Computed values

monoclinic zirconium(IV) oxide, Tc_Zr, charge 0, spin 3/2, about C1 symmetry, nucleus: Tc with 6 O at 1.94 to 2.16 Å, part of the defect and with the most spin; HSE06; atomic spin population (Voronoi partitioning) 2.449 electrons; Ns↑ − Ns↓ in the atom's PAW sphere 0.010 electrons; p contribution to the site's PAW-sphere spin magnetisation 0.009 electrons; d-orbital spin population in the atom's PAW sphere 2.311 electrons; f-orbital spin population in the atom's PAW sphere 0.002 electrons
180° domain wall on the (112̄0) plane in wurtzite Al₀.₇₅₀Lu₀.₂₅₀N, (11-20) armchair IDB, one 240-site random-alloy cell; r²SCAN on r²SCAN+rVV10 geometries (remark: not checked against measurements); wall energy 254 mJ/m²; mean domain-wall motion barrier (rigid planar wall, one step) 198 mJ/m²
amorphous InGaZnO_x (In/Ga/Zn molar ratio 5/1/6), Zn atom (with a share of the trapped electrons; neighbours O at 1.92, 2.03 and 2.11 Å; nearest metal In at 2.56 Å; 1.76 Å from the defect) at an O vacancy with one H 3.7 Å away (charge -1; as H on metal; the missing O was bonded to 2 In and 2 Zn; the metals nearest to the vacant site are Zn at 1.8 Å, In at 2.0 Å, Zn at 2.3 Å, In at 2.7 Å and In at 3.4 Å); LAK ΔSCF on r²SCAN geometries (remark: not checked against measurements; a learned potential made the glass; it may ionize in a larger cell; metals trap two of the electrons, and in HSE06 such forms are almost never as stable as charge +1; without the cell's charged background, about 0.2 eV higher per unit of positive charge); Zn 2p BE shift vs. mean Zn BE of the defect-free film -0.25 eV
4H-carborundum, Ag_Si, 4H polytype, charge -2, spin 1/2, on the hexagonal site of Si, about C1 symmetry, nucleus: Si with 4 C at 1.83 to 1.90 Å, 4.94 Å from the atom with the most spin; r²SCAN on HSE06 geometries; atomic spin population (Voronoi partitioning) 0.015 electrons
elementary step AlF* → Al* + F* on the Al-terminated (101̄1) surface of Ni₂Al₃; r²SCAN+rVV10//rev-vdW-DF2 (remark: the same calculation in rev-vdW-DF2 missed its lab check); reaction barrier measured from the adsorbed reactant 0.71 eV; apparent activation energy relative to the gas-phase reactant -1.71 eV
α-cristobalite SiO₂(101) at a single-silanol coverage of 4.9 groups/nm², etch step (*O)3SiF + HF(g) + H2O(g) → (*O)2SiF2 + *OH + H2O(g) (HF breaking the Si-O back bond, with H2O as the proton's relay; biaxially strained by -2%), 1.57 nm² surface cell; HSE06-D3(BJ)//r²SCAN+rVV10 (remark: not checked against measurements; a better way to the gas may need less); desorption energy of the gas-phase product 0.69 eV
single Ag interstitial in a-C:H with 36% H content, mean of per-cell minimum-energy sites; PBEsol on r²SCAN geometries (remark: not checked against measurements; the glass is a bond-switching model; charge or spin leaves the guest in some cells; an electronic state is unsure); donor level (+/0) above Ev 1.19 eV; acceptor level (0/-) above Ev 1.76 eV
gallium vacancy in the vicinity of the interface between a pseudomorphic Al₀.₅Ga₀.₅N layer and GaN(0001), depth 1.6 Å in Al₀.₅Ga₀.₅N from interface 1, GaN Ga-face (0001) contacting Al₀.₅Ga₀.₅N, bonded to 4 N; HSE06 (remark: one site in one model; the defect moves or rebonds away from this site; this method missed its lab check; includes rebonding); ΔQ (+3/0) 11.2 amu^½ Å
As vacancy near the pseudomorphic In₀.₅Al₀.₅As/In₀.₅Ga₀.₅As(001) interface, 5.1 Å from interface 1 on the In₀.₅Al₀.₅As side, at a site with 2 Al and 2 In nearest neighbours; r²SCAN (remark: one site in one model; includes a wider rearrangement of the stack; the same calculation in HSE06 missed its lab check); effective correlation energy U_eff at charge state -1 0.56 eV
aluminium nitride (AlN), (Zn_Al–Va_N) defect complex, charge +1, spin 1/2, about Cs symmetry, nucleus: Al with 3 N at 1.84 to 1.85 Å, with the most spin, mean of 2 alike; PBEsol on HSE06 geometries (remark: the isotropic part lacks core polarization); isotropic ²⁷Al HFCC 81.6 MHz; axial part b of the aluminum-27 hyperfine interaction (A∥ = A_iso + 2b) 13.4 MHz
CaF2 in Fm-3m, interstitial Zn, in the lowest form on its migration path; HSE06 (remark: a rival form or path lies close; not checked against measurements); relaxation volume in charge state +2 with the Fermi level at the valence band maximum 18.4 Å3; relaxation volume in charge state +2 with the Fermi level at the conduction band minimum 42.8 Å3
monoclinic gallium sesquioxide, (N_O–Hᵢ) defect complex, 3-fold Ga-coordinated O site, mean distance 1.87 Å, total magnetic moment 1 μB for q = +1 and 0 μB for q = 0, metastable configuration for q = +1; DD-r²SCAN (remark: one charge is never the lowest (negative U); such values missed their lab check); ħω_eff, charge state q = +1, along the +1/0 configuration coordinate 30 meV; Franck–Condon energy EFC in final charge state 0, from the ground-state geometry of initial charge state +1 1.95 eV; S (q = 0, from the q = +1 geometry) 43; ħω_eff, charge state q = 0, along the +1/0 configuration coordinate 41 meV; PL band width W(0 K) for electron capture by the +1 state 0.62 eV
reaction Ir(C2H4)2(acac)* + O* → Ir(C2H4)2* + CH3C(O)2CHC(CH3)O* on Ir(100), acac: acetylacetonate; harmonic transition-state theory on rev-vdW-DF2 (remark: this method missed its lab check on barriers; the path may rise further; only an estimate, as no saddle converged); log10 of the forward rate constant in site⁻¹ s⁻¹ at 200 °C and unit coverages 3.2; log10 of the forward rate constant in site⁻¹ s⁻¹ at 300 °C and unit coverages 5.0; log10 of the forward rate constant in site⁻¹ s⁻¹ at 400 °C and unit coverages 6.2
CuAu-I ordered In₀.₅Ga₀.₅As in P4̄m2, Pd hopping between interstitial positions, an ordered alloy, path: the lowest for long-range travel within one plane, charge 0; r²SCAN (remark: a rival form or path lies close; it may have changed its form; not checked against measurements); migration energy at +2% biaxial strain in the (001) plane 0.162 eV
platinum (Pt), (Au_Pt–Va_Pt) defect complex, in the energetically most favorable arrangement on its migration route; RPBE (remark: a rival form or path lies close; the same calculation in PBEsol missed its lab check); P_min, lowest principal value of the elastic dipole tensor Pij (P > 0 for expansion) -6.9 eV; intermediate eigenvalue of the elastic dipole tensor (positive for lattice expansion) -6.3 eV; elastic dipole tensor, max. principal value (> 0 for expansion) -6.1 eV
In at the bcc Mo Σ13 (431)[1̄11] symmetric tilt boundary, areal solute density 1/1.01 nm⁻²; RPBE (remark: the same calculation in r2SCAN missed its lab check); minimum segregation energy over all sites, relative to a substitutional site in bulk Mo (negative if bound) -0.80 eV
non-crystalline In-Ga oxide of metal composition In:Ga = 1:1, In atom (bonded to 6 O; to 5 O without the defect; 2.53 Å from the defect) at interstitial H (charge -1; as a hydroxyl; nearest metals In at 2.5 Å, In at 2.5 Å, In at 2.6 Å, In at 2.8 Å and Ga at 3.0 Å); LAK on r²SCAN geometries (remark: such values missed their lab check, which had only other elements; a learned potential made the glass; metals trap two of the electrons, and in HSE06 such forms are almost never as stable as charge +1; includes a lasting rearrangement of the glass); ¹¹⁵In quadrupolar coupling constant C_Q 234 MHz
cubic diamond (carbon), (B_C–N_C) defect complex, Cs geometry, charge q = -1; PBEsol at r²SCAN's lattice; average distance between the defect N atom and 2 neighboring C atoms 1.452 Å; B-N bond distance at the defect site 1.519 Å
SiO₂ on pseudomorphic Si₀.₇₅Ge₀.₂₅(001) with the in-plane lattice constant of Si, Si dangling bond (backed by two Si and one Ge, a centre of the Pb family) near the interface, 0.9 Å into the Si0.75Ge0.25 from interface 1, total charge 0, reaction: Si-H + NH3 → Si-NH2 + H2; HSE06 (remark: one path at one site in one model; not checked against measurements); Ea,fwd 1.39 eV; reverse activation energy 1.22 eV; energy change of the reaction (products minus reactants) 0.17 eV
amorphous In-Ga-Zn oxide (In:Ga:Zn = 2:1:3), O atom (bonded to 2 In and 1 Ga at 1.89 to 2.13 Å), defect-free, quenched sample 4; r²SCAN (remark: such values missed their lab check; a learned potential made the glass); C_Q(¹⁷O) -1.21 MHz; ηQ 0.73
gas-phase abstraction Ru(CH2CHCH2)2(cod) + OH → Ru(cyclo[CH2CH2CHCHCH2CHCHCH])(CH2CHCH2)2 + H2O, cod: 1,5-cyclooctadiene; ωB97M-V//ωB97X-D3(BJ); Eckart tunneling coefficient of the highest-lying transition state at 100 °C 1; Eckart tunneling coefficient of the highest-lying transition state at 200 °C 1; Eckart tunneling coefficient of the highest-lying transition state at 300 °C 1; Eckart tunneling coefficient of the highest-lying transition state at 400 °C 1
reaction ScCp3* → Sc(cyclo[CCHCHCHCH])Cp2* + H* on Al/Sc-terminated Al3Sc(111) precovered with 2.5 (Cp) per nm², surface cell area 2.03 nm²; r²SCAN+rVV10//rev-vdW-DF2 (remark: the same calculation in rev-vdW-DF2 missed its lab check on clean surfaces' barriers; the surface itself rearranges; only an estimate, as no saddle converged); ΔETS relative to the clean surface (gas-phase reference for both) 0.40 eV
a bilayer of ZrSSe (S-Zr-Se from the bottom) on ZrSe2 midway between AbC AcB and AbC BaC stacking, sites lettered from the bottom, anions in capitals, strained to a common lattice; optB86b-vdW (remark: not checked against measurements; sensitive to the choice of valence shells); energy difference relative to the AbC AcB stacking configuration 11.90 meV per unit cell; interlayer distance between facing atomic planes 3.118 Å
•In≡As2O dangling bond with an added H, near the Al₂O₃/InAs(001) interface with In termination, depth 0.5 Å in InAs from interface 2, between its lower cation-terminated (001) face and Al₂O₃; HISS (remark: one site in one model; shallow levels aren't counted; a lower structure may be missing); charge state stable throughout the band gap of InAs 0.00 e
the gas-phase dissociative electron attachment e⁻ + Nb(SiMe3)Cl4 → Nb(SiMe3)Cl3 + Cl⁻; B2GP-PLYP-D3(BJ)//ωB97X-D3(BJ) (remark: not checked against measurements); Eth (thermochemical, 0 K) -0.05 eV
clean NiSi(010) (Pnma setting, b the shortest axis), C atom (bonded to O and Ni, and to Si of the surface) of intact adsorbed Ni(CO)4, coverage 0.89 × 10¹⁴ cm⁻²; r²SCAN+rVV10 (remark: the thin slab distorts; the surface is metastable, as it has a lower form; partly dissociated, with a bond stretched by over 18%; at best metastable, as a reacted form is lower); d_C-O 1.17 Å; d_C-Ni 1.87 Å; C–Si bond length to the surface 1.98 Å; z coordinate relative to the highest non-hydrogen atom of the slab without adsorbate 1.8 Å
non-crystalline In-Zn oxide of metal composition In:Zn = 1:3, O atom (bonded to 4 Zn; 3.00 Å from the defect) at interstitial H (charge +1; as a hydroxyl; nearest metals Zn at 2.2 Å, Zn at 2.3 Å, Zn at 2.5 Å, Zn at 2.7 Å and Zn at 2.7 Å); r²SCAN (remark: such values missed their lab check; a learned potential made the glass); C_Q(¹⁷O) -1.21 MHz; ηQ 0.64
hexagonal lanthanum sesquioxide, (Ge_La–Si_La) defect complex, charge 0, atom: Si with 4 O at 1.64 to 1.67 Å, part of the defect; HSE06 ΔSCF on r²SCAN geometries (remark: such values missed their lab check; the frozen core may make Si's shifts 10 to 20% too large); Si 2p XPS chemical shift vs. Si on the La site (q = +1) -0.37 eV
non-crystalline In-Zn oxide of metal composition In:Zn = 5:1, In atom (bonded to 5 O; 3.28 Å from the defect) at interstitial H (charge -1; as H on metal; nearest metals In at 1.8 Å, In at 2.2 Å, In at 2.8 Å, In at 3.0 Å and In at 3.3 Å); LAK on r²SCAN geometries (remark: such values missed their lab check, which had only other elements; a learned potential made the glass; the structure isn't a minimum in HSE06; usually not the lowest form at this charge); ¹¹⁵In quadrupolar coupling constant C_Q 209 MHz
P21/c Hf₀.₅Zr₀.₅O₂ with 12.5% of the cations replaced by Ti, in-plane lattice fixed to the polar phase's (111) plane at -2% biaxial strain, most stable orientation of this phase, one Hf₁₄Zr₁₄Ti₄O₆₄ special quasirandom structure; r²SCAN+rVV10 (remark: the monoclinic phase is strongly distorted); effective coordination number of O 3.2; mean bond length at O sites 2.093 Å
GaN(101̄0) whose top Ga and N atoms carry one NH₂ and one H respectively, after F has displaced 2.0 NH₂ per nm², 0.99 nm² surface cell; r²SCAN+rVV10; ⟨q_Bader⟩, added F, CN_Ga = 1 -0.78 e; d(F-Ga), mean for added F bonded to 1 Ga 1.803 Å
non-crystalline In-Zn oxide of metal composition In:Zn = 1:1, O atom (bonded to 3 In at 2.08 to 2.13 Å), defect-free, melt-quenched sample 6; r²SCAN (remark: such values missed their lab check; a learned potential made the glass); C_Q(¹⁷O) 5.24 MHz; ηQ 0.22